Computed values

[r²SCAN-L] orthorhombic Ti7VSi8 (space group No. 47): average DOS within approximately ±0.4 eV of the Fermi level = 0.617 states/eV per atom
[PBEsol] trigonal TaVN (space group No. 156), (11-20) slab, 4.5 Å slab: E_vac − E_F = 3.69 eV
[HSE06] Hf2In5, (100) film, around 10 angstroms thick, outermost indium swapped out for zinc: E_vac − E_F = 3.87 eV
[r2SCAN] SrAs (space group Immm), (100) surface, 6.9 Å film (remark: doubtful: the gap is so narrow that the bands may be crossed or inverted): theoretical min. direct gap = 0.438 eV
[GW (G0W0 from HSE06)] rhombohedral CaB2SiO6 (space group No. 148): theoretical largest gap near E_F = 9.231 eV, theoretical HOMO-LUMO gap = 9.231 eV
[EAM (force field)] rhombohedral FeNi6 (space group No. 148): lowest q = 0 optical phonon frequency ν_opt (minus sign if imaginary) = 181.8 1/cm
[PBEsol] CsRb2ScF6 (space group Fm-3m): volume = 21.4 Å³/atom
[optB86b-vdW] tetragonal WPt14Pd (space group No. 123), neutral Pd_{Pt} center (site 3 of 5), relative to the pure elements, supercell of 32 atoms (remark: doubtful: it includes the strain energy of another functional's geometry): defect formation energy = -0.03 eV
[TM] orthorhombic Li2B2S5 (space group No. 63), Bi_{S} center (site 1 of 3), substitution level 1/30 (remark: doubtful): theoretical largest gap near E_F = 1.373 eV
[r²SCAN+D3(BJ)] trigonal ZrNb3Al2C2 (space group No. 156), P_{C} center (next to 3 Nb and 3 Zr), substitution level 1/8: average DOS within approximately ±0.4 eV of the Fermi level = 0.377 states/eV per atom
[HSE06] trigonal RbNaPb2As2 (space group No. 156), Sb_{Pb} center (site 2 of 2), substitution level 1/8 (remark: doubtful: it includes the strain energy of another functional's geometry): ΔE_sub = 0.56 eV
[DSH] CaF2 (space group Pnma), Ti substituting for Ca, 1 in 8 (remark: doubtful): theoretical largest gap near E_F = 6.793 eV; vs measured: undoped CaF2 (Fm-3m): band gap 12.0 eV (298 K)
[LDA] monoclinic Zr2IrP (space group No. 11) (remark: doubtful: it includes the strain energy of another functional's geometry): formation energy = -1.12 eV per atom
[r2SCAN] orthorhombic Hf5Sb3 (space group No. 69): cell length a = 10.30 Å, length of lattice vector b = 10.30 Å, lattice parameter c = 13.09 Å
[PBEsol+DMFT] hexagonal VNi6Ge6 (space group No. 191), (10-11) slab, 7.5 Å slab: theoretical energy gap = 0.00 eV
[MACE-MPA-0 (machine-learned potential)] YbZn11 (space group I41/amd): formation energy = -0.18 eV per atom
[rev-vdW-DF2] tetragonal LaPdGe2Si (space group No. 107), (100) slab, 8.9 Å slab: theoretical energy gap = 0.00 eV
[r²SCAN0] monoclinic Rb4IrO4 (space group No. 12), neutral O_{i} center, 36 atoms/cell (remark: doubtful): theoretical largest gap near E_F = 2.742 eV
[HSE06] tetragonal VO (space group No. 129), (100) slab, 7.0 Å slab: E_vac − E_F = 3.48 eV
[TASK] trigonal ScPbIO6 (space group No. 149), neutral Sc_{i} center, 27 atoms/cell: total spin moment per cell = 1 μB, largest single-site spin moment (m_max) = 0.142 μB
[PBEsol] rhombohedral Ce3Rh2 (space group No. 148), (10-11) slab, 13.4 Å slab: E_vac − E_F = 3.04 eV
[r²SCAN+D4] orthorhombic NaCuF3 (space group No. 62), (001) slab, 8.1 Å slab (remark: doubtful: the cells may differ in a second way, such as a distortion that only some of them made, so their differences needn't come from the stated change): surface energy γ = 0.48 J m-2
[N12] orthorhombic LaAuInGa2 (space group No. 44): formation energy = -0.62 eV per atom
[r²SCAN+rVV10] orthorhombic Mn3Ir2Pt10Ga (space group No. 25), distant pair: average DOS within approximately ±0.4 eV of the Fermi level = 0.701 states/eV per atom, spin polarization near the Fermi level = 25.02 %, total spin moment per cell = 12.59 μB, largest single-site spin moment (m_max) = 4.054 μB
[HSE06] CaPb2Te3 (space group P-3m1): formation energy = -0.91 eV per atom
[r2SCAN] anti-CdI2-type Ti2O (space group No. 164), B_{O} center, substitution level 1/9: cell length a = 2.981 Å, lattice parameter c = 4.805 Å, average distance from the dopant site to its 6 nearest neighbors = 2.140 Å, ΔV/V (per-atom volumes) = 1.795 %
[HSE06] W2Co3Ni3 (space group R32), (10-10) surface, 9.7 Å film (remark: doubtful: it includes the strain energy of another functional's geometry): surface energy γ = 2.97 J m-2
[PBEsol] La4YGa5 (space group P4/mmm), (101) surface, 3.6 Å film: E_vac − E_F = 3.21 eV
[PBEsol+DMFT] CsCrSe2 (space group R-3m), P substituting for Se, 1 in 14: largest long-lived d-shell local moment in the paramagnetic state = 3.325 μB, largest instantaneous d-shell magnetic moment = 3.516 μB
[PBEsol] monoclinic Ca3PdZn8 (space group No. 12), Na_{Ca} center (16-fold site), substitution level 1/9: ΔE_sub = 0.86 eV
[r2SCAN] rhombohedral RuNiCu2 (space group No. 160): lowest q = 0 optical phonon frequency ν_opt (minus sign if imaginary) = 88.47 1/cm
[LDA] monoclinic ordered Pt3Ge1.5Si0.5 (space group No. 12), neutral Pt_{Ge} center (8-fold site), relative to the pure elements, supercell of 30 atoms (remark: doubtful: it includes the strain energy of another functional's geometry): defect formation energy = 0.64 eV